{"formula": "NaReP2", "sg": "No. 194", "xc": "r2SCAN+rVV10 with independent particles and G0W0's gap, at long wavelengths", "static birefringence Δn (IPA)": 0.828, "n(0) (IPA)": 3.62}
{"formula": "MgHf2N3", "sg": "No. 164", "case": "wavelength: 633, thickness: 10", "xc": "DFT-PBEsol", "smallest principal plasma frequency ħω_p [eV]": 2.46, "transparency bandwidth above the lowest plasmon energy [eV]": 0.00, "R(633 nm) [%]": 34, "−Re(ε)/Im(ε) at a wavelength of 633 nm": 0.12, "L* value": 56, "a*": 14}
{"formula": "AgSiAs", "sg": "No. 160", "xc": "DFT-r2SCAN", "V/N [A^3/atom]": 23.0}
{"formula": "ScAlO3 (scandium aluminate)", "sg": "No. 148", "case": "temperature: 300", "xc": "Boltzmann equation in PET-MAD (on a structure that the potential relaxed and DFT didn't)", "κ-weighted median phonon MFP (MLIP, BTE, 300 K) [nm]": 37.4}